DFT results

crystal & case & theory & remark & shortest Bi–Cu interatomic distance involving the solute [angstrom] & shortest Bi–Ti interatomic distance involving the solute [angstrom] & Bi solute Voronoi volume [Å³] \\
\hline
Bi at the coincidence interface of Cu(111) with Ti(0001) & most stable site, one solute atom per 0.66 nm², matched at 4:3 surface cells, rotated by 30°, Ti strained by -0.6% and -0.6% & r²SCAN & an idealized interface, with no sites tried inside the Ti & 2.56 & 2.72 & 14.7 \\